DFT results

Crystal & Space group & System & Functional & Remark & ²⁹Si isotropic hf coupling (Axx + Ayy + Azz)/3 [MHz] & Anisotropic HF interaction constant b for ²⁹Si (defined by A∥ = a + 2b) [MHz] \\
\hline
diamond cubic Si & Fd-3m & Ge on Si's site next to interstitial Cr, charge +1, spin 5/2, about C2v symmetry, nucleus: Si with 4 Si at 2.33 to 2.42 Å and 1 Cr at 2.47 Å, 2.47 Å from the atom with the most spin, mean of 2 alike & HSE06 & the isotropic part lacks core polarization & 8.14 & 0.68 \\